{"formula": "Si occupying Sc sites at the coincidence-lattice interface of Al₃Sc(111) against Ti-terminated TiN(111)", "case": "solute coverage 1 atom per 0.87 nm², 1:4 coincidence cell, 0° rotation, TiN strained -3.4% and -3.4%", "xc": "DFT-r2SCAN", "remark": "not checked against measurements; an idealized interface, with no sites tried inside the TiN; the conductor would break within itself first", "energy of segregation to the TiN free surface created by fracture, from a substitutional site in bulk Al₃Sc (negative if exothermic) [eV]": -1.23}
{"formula": "phosphorus on Al sites in the Al₃Sc(111) / Ta-terminated WC-type TaN(0001) coincidence interface", "case": "solute coverage 1 atom per 0.87 nm², 1:4 coincidence cell, 0° rotation, TaN strained -1.6% and -1.6%", "xc": "DFT-r2SCAN", "remark": "not checked against measurements; an idealized interface, with no sites tried inside the TaN; the host has moments that may be an artifact; the conductor would break within itself first", "fracture-surface segregation energy of a substitutional solute relative to bulk Al₃Sc, solute on the Al₃Sc side (negative if bound) [eV]": -1.25}